Task: estimate the r2SCAN+U result for WO$_{2}$ in Pnma.
Answer: net spin moment 0.67 μB per atom

Task: estimate the DFT (r2SCAN) result for Fe$_{2}$Co$_{3}$Ge in P$\bar{3}$m1.
Answer: net spin moment 1.83 μB per atom

Task: estimate the r2SCAN+U result for Y$_{2}$Ni$_{2}$Te$_{3}$O$_{12}$ in C2/m.
Answer: net spin moment 0.00 μB per atom

Task: estimate the DFT (r2SCAN) result for CaMnSiO5 in C2/c.
Answer: net spin moment 0.00 μB per atom

Q: What does DFT (r2SCAN) give for LiCu$_{3}$Ti$_{2}$O$_{6}$ in C2/m?
A: The net spin moment is 0.00 μB per atom.

Q: What does r2SCAN+rVV10 give for Bi$_{2}$SbTe$_{5}$ in P4/mmm?
A: The net spin moment is 0.00 μB per atom.

Task: estimate the DFT (r2SCAN) result for ZrMo2N4 in P-31m.
Answer: net spin moment 0.00 μB per atom

Q: What does DFT (r2SCAN) give for Ba2In2SnN4 in C2/m?
A: The net spin moment is 0.00 μB per atom.

Task: estimate the r2SCAN+rVV10 result for SnMoSe$_{5}$ in P3m1.
Answer: net spin moment 0.00 μB per atom

Task: estimate the r2SCAN+U result for SrY$_{2}$NiO$_{5}$ in C2/c.
Answer: net spin moment 0.00 μB per atom

Task: estimate the DFT (r2SCAN) result for Mn$_{2}$Ir in I4/mmm.
Answer: net spin moment 0.00 μB per atom

Task: estimate the DFT (r2SCAN) result for Ca$_{2}$NiAg in P4/mmm (remark: the magnetic order is undecided).
Answer: net spin moment 0.00 μB per atom

Q: What does r2SCAN+rVV10 give for Mo2O5 in P21/c?
A: The net spin moment is 0.00 μB per atom.

Q: What does hybrid DFT (HSE06) give for dolomite-type BaSn(BO$_{3}$)$_{2}$?
A: The net spin moment is 0.00 μB per atom.

Task: estimate the r2SCAN+rVV10 result for KTcAs in P4/nmm (remark: the magnetic order is undecided).
Answer: net spin moment 0.00 μB per atom

Q: What does r2SCAN+U give for K$_{2}$Fe$_{2}$O$_{3}$ in P2$_{1}$/c?
A: The net spin moment is 0.00 μB per atom.

Task: estimate the r2SCAN+rVV10 result for Y$_{2}$FeS$_{4}$ in Pbam.
Answer: net spin moment 0.00 μB per atom

Q: What does DFT (r2SCAN) give for Mn$_{4}$Pt$_{2}$Zn$_{2}$C in P4/mmm?
A: The net spin moment is 0.00 μB per atom.

Task: estimate the DFT (r2SCAN) result for Ca$_{2}$BN$_{2}$H in Pnma.
Answer: net spin moment 0.00 μB per atom

Task: estimate the r2SCAN+rVV10 result for Bi2CuInO6 in Pbam.
Answer: net spin moment 0.00 μB per atom

Q: What does r2SCAN+U give for NaFe$_{3}$O$_{5}$ in F23?
A: The net spin moment is 0.00 μB per atom.

Task: estimate the DFT (PBEsol) result for Ti$_{2}$Mn$_{4}$NiAl$_{3}$ in R$\bar{3}$m (remark: the magnetic order is undecided).
Answer: net spin moment 0.49 μB per atom

Q: What does hybrid DFT (HSE06) give for NiTi$_{2}$NbN$_{5}$ in Cm?
A: The net spin moment is 0.00 μB per atom.

Q: What does DFT (r2SCAN) give for WReN2 in P63/mmc?
A: The net spin moment is 0.00 μB per atom.

Task: estimate the DFT (r2SCAN) result for Y$_{2}$V$_{3}$Ni in C2.
Answer: net spin moment 0.00 μB per atom

Q: What does DFT (r2SCAN) give for FeCoAl$_{3}$ in R3m?
A: The net spin moment is 0.48 μB per atom.

Q: What does DFT (r2SCAN) give for MgNb$_{2}$Si in Cm?
A: The net spin moment is 0.00 μB per atom.

Task: estimate the DFT (r2SCAN) result for MgSiP$_{2}$ in P2$_{1}$/c.
Answer: net spin moment 0.00 μB per atom

Task: estimate the DFT (r2SCAN) result for CuWO$_{3}$ in C2/m.
Answer: net spin moment 0.00 μB per atom

Q: What does DFT (r2SCAN) give for Ta3Te5 in P21/m?
A: The net spin moment is 0.00 μB per atom.

Task: estimate the DFT (r2SCAN) result for Mn$_{23}$Be$_{6}$ in R3m.
Answer: net spin moment 0.00 μB per atom

Task: estimate the r2SCAN+rVV10 result for MgScCl$_{4}$ in P3m1 (remark: the magnetic order is undecided).
Answer: net spin moment 0.17 μB per atom